Calculated properties

When monoclinic Nb5 V1 in C2/m is calculated with DFT (r2SCAN), the formation energy is 0.0 eV per atom.

When tetragonal Al8 Cu4 Dy1 in I4/mmm is calculated with DFT (r2SCAN), the formation energy is -0.3 eV per atom.

We ran revTPSS on Nb2Ni3Ge in P63/mmc and found that its volume is 13 Å³ per atom.

When ZnBe3O4 in I-42m is calculated with DFT (r2SCAN), the density is 4.10 g/cm³, the energy above competing phases is 83 meV/atom and the cohesive energy is 5.59 eV/atom.

We ran DFT-PBEsol on orthorhombic P2 Sc3 in Pnma and found that its bulk modulus is 103 GPa.

We ran DFT (r2SCAN) on tetragonal Ge2 Hf1 Zn1 in P4/nmm and found that its formation energy is -0.4 eV per atom.

We ran DFT (r2SCAN) on pyrochlore La₂Hf₂O₇ and found that its formation energy is -3.8 eV per atom.

We ran DD-r2SCANH with spin-orbit coupling on BaSrMgWO6 in P4/nmm and found that its excess of the least direct gap over the band gap by DD-r2SCANH is 0.00 eV.

We ran hybrid DFT (HSE06) on tetragonal O6 Sr3 Y2 in I4/mmm and found that its calculated least direct gap is 4.39 eV.

When LiFe2F6 in P42nm is calculated with r2SCAN+U, the magnetic moment is 0.0 μB per atom.

When Sc2Ge2O7 in Fd-3m is calculated with DFT (r2SCAN), the volume is 10 Å³ per atom.

We ran DFT (r2SCAN) on C14 TiZn₂(202̄3) in P6₃/mmc and found that its surface energy is 1.9 J/m².

We ran hybrid DFT (HSE06) on triclinic Ag1 Ca1 F5 in P1̄ (species: F2, floor: F2 1.2) (remark: the crystal is unstable) and found that its energy to give off F2 is 0.15 eV per molecule.

When orthorhombic Bi1 Zr5 in Cmmm is calculated with DFT (r2SCAN), the largest atomic moment is 0.14 μB, the magnetisation is 0.03 T, the size of the spin polarisation at Fermi level is 7 % and the lead of parallel spins over the best other order is 4 meV per magnetic atom.

We ran diffusion Monte Carlo on cohesion (with LDA's fixed nodes) on Sr2(CN2)Cl2 in C2/m and found that its cohesive energy by diffusion Monte Carlo is 5.13 eV per atom.

We ran DFT (r2SCAN) on monoclinic Ca2 Fe1 Nd1 O6 in Pc and found that its density is 5.09 g/cm³ and its energy above competing phases is 1 meV/atom.

When tetragonal Fe1 Sc2 in I4/mmm (compare: elements) is calculated with DFT-PBEsol, the volume in PBEsol is 18.11 Å³ per atom, the formation energy in PBEsol is -0.142 eV per atom and the largest moment on an atom in PBEsol is 0.00 μB.

We ran DFT (r2SCAN) on orthorhombic Cr1 O4 Pt1 in Cmmm and found that its bulk modulus is 252 GPa.

We ran DFT (r2SCAN) on tetragonal Ni1 Ti2(110) in I4/mmm (no spin) and found that its work function is 4.0 eV.

We ran DFT (r2SCAN) on tetragonal Ca1 Li2 Se4 Si1(100) in I4̄2m and found that its ionization energy is 6.3 eV.

We ran DFT (r2SCAN) on monoclinic H1 Li2 O8 P2 Sc1 in P2₁ and found that its calculated band gap is 5.5 eV.

We ran hybrid DFT (HSE06) on triclinic Ba1 F2 O7 Si2 Y2 in P1̄ and found that its calculated least direct gap is 6.93 eV.

When orthorhombic Cu1 Pd2 Ti2 in Cmcm (no spin) is calculated with DFT (r2SCAN), the bulk modulus is 159 GPa.

We ran PBEsol+DMFT at 600 K with a fixed double counting, paramagnetic on Sr2Ni8P in Amm2 and found that its paramagnet's gap by DMFT is 0.0 eV, its mass enhancement by DMFT is 1.99, its electronic heat capacity coefficient γ by DMFT, per formula unit is 56.7 mJ/(mol K²), its largest instantaneous local moment along one axis by DMFT is 1.00 μB and its paramagnet's largest lasting local moment along one axis by DMFT is 0.33 μB.